Computed values

At the r²SCAN+rVV10 level, the band of the bend of OH bonded to Si (mixed with the Si-O stretch of OH bonded to Si; the lower in wavenumber of 2 such; one mode per cell) at the reacting site before the step O-HfCl3* + iPrOH → O-HfCl2(OiPr)* + HCl (earlier: HfCl4 binds at O-H and loses Cl as HCl) on α-cristobalite SiO2(101) with a single-silanol density of 4.9 nm⁻² (cell covering 1.6 square nanometres) shows a proportion of the band due to the named motion of 70 %.
According to r²SCAN+rVV10, the band of the rock of CH3 bonded to N (the highest in wavenumber of 3 such; one mode per cell) at the reacting site after the step O-H* + SiMe2(NMe2)2 → O-SiMe2(NMe2)* + HNMe2 on hydroxylated m-HfO2(-111) surface (OH coverage: 2.3 nm⁻² terminal, 2.3 nm⁻² bridging) (cell covering 1.3 square nanometres) (remark: the product may have lower forms) has a proportion of the band due to the named motion of 74 %.